Computed values

Formula	Space group	System	Functional	Remark	Result	lab value
MgRh2PdB	P4/mmm	neutral Pd-on-Rh antisite, 30-atom cell	GGA-PBEsol	-	density of states within about 0.4 eV of the Fermi level 0.702 states/eV per atom	-
Hf3Zr4TiN8	Cm	neutral Hf vacancy (site 3 of 3), 48-atom cell, from the pure elements	r2SCAN+SOC	doubtful: it includes the strain energy of another functional's geometry	formation energy 1.97 eV	-
Mg$_{2}$PdGa$_{3}$	No. 194	(10$\bar{1}$0) slab, 13.6 Å thick	HSE06	-	calculated band gap 0.00 eV	-
Mn$_{3}$Co$_{2}$	No. 15	(001) slab, 5.8 Å thick	optPBE-vdW	doubtful	work function 4.72 eV	-
MgTa$_{4}$Rh$_{5}$	No. 123	-	r²SCAN	-	lattice constant a 2.908 Å; lattice constant c 18.34 Å; density 13.53 g/cm³; mean distance to the nearest neighbour 2.742 Å; shortest distance between two atoms 2.693 Å	-
CdO	No. 176	(10$\bar{1}$0) slab, 19.7 Å thick	MACE-MPA-0 (machine-learned potential)	-	surface energy 0.75 J/m2	CdO (Fm-3m): mean surface energy = 0.5 J/m² (rough surface enthalpy from heat of dissolution of powder, heat of solution calorimetry)
Heusler ZrNi$_{2}$Sn	-	(110) slab, 11.0 Å thick	HSE06	-	calculated band gap 0.00 eV	bulk ZrNi2Sn (Heusler, Fm-3m): band gap = 0 eV (a metal, no gap)
BaCaSi	No. 62	(100) slab, 16.9 Å thick	HISS+SOC	-	ionization potential 3.88 eV	-
InRhF$_{6}$	No. 12	nanosheet, N = 3 layers	HSE12	doubtful	hole mass (harmonic mean over directions) 4.636 m_e	-
RuAgCu$_{2}$	-	(11$\bar{2}$0) surface slab, ~8 Å thick	MS1	doubtful	work function 4.26 eV	-
La$_{2}$NiCuGe$_{2}$	No. 187	(11$\bar{2}$0) slab, 8.3 Å thick	r2SCAN+rVV10	-	density of states within about 0.2 eV of the Fermi level 0.833 states/eV per atom	-
La3CoGa3Ge2	P-62m	-	HSE06	-	calculated band gap 0.00 eV	-